| formula | space group | case | theory | remark | result |
|---|---|---|---|---|---|
| orthorhombic Ga3NiLa4 | Pmm2 | Y(La) defect (9-fold site), 1 of 16 replaced | HSE06 | - | N(E) within ~0.4 eV of E_F 0.703 states/eV per atom |
| monoclinic AuZnPt2 | C2/c | - | PBEsol | - | atomic volume 15.1 Å3/atom |
| BaFeN3 | C2/m | (010) surface, 4.4 Å film | r²SCAN | doubtful: the cells may be in different spin or electronic states, so their differences needn't come from the stated change | surface energy σ 0.47 J/m2 |
| cubic AlFe2Mo (110) | Fm-3m | t_film = 4.1 Å | PBEsol+DMFT | not the ground state | computed bandgap 0.00 eV |
| wurtzite SiGe | P63mc | - | GFN1-xTB (tight binding) | - | atomic volume 23.2 Å3/atom |
| rhombohedral NiPd5 | R32 | - | r²SCAN+rVV10 | - | magnetic moment per atom 0.45 μB/atom |
| tetragonal Ba2S | P4/nmm | neutral N(i) defect, 24-site supercell | r²SCAN | - | maximum host-atom displacement 0.491 Å |
| Ir3Pt | P4/mmm | - | HSE06 | - | computed bandgap 0.00 eV |